Task: estimate the HSE06 result for neutral antisite niobium on the titanium sublattice in TiNbWN3 (P3m1) (relative to the pure elements, supercell of 24 atoms) (remark: doubtful: it includes the strain energy of another functional's geometry).
Answer: formation energy 0.60 eV

Q: What does HSE06 give for a neutral Al vacancy in NbRh2Al (P4/mmm) (32-atom cell, from the pure elements) (remark: doubtful: it includes the strain energy of another functional's geometry)?
A: The formation energy is 4.36 eV.

Task: estimate the WC result for a neutral xenon interstitial defect in BaPbOsO6 (P312) (relative to the pure elements, supercell of 27 atoms) (remark: doubtful: it includes the strain energy of another functional's geometry).
Answer: formation energy 1.71 eV

Q: What does MACE-MPA-0 (machine-learned potential) give for a neutral Rb vacancy in RbScTe2 (P63/mmc) (32-atom cell, from the pure elements)?
A: The formation energy is 1.71 eV.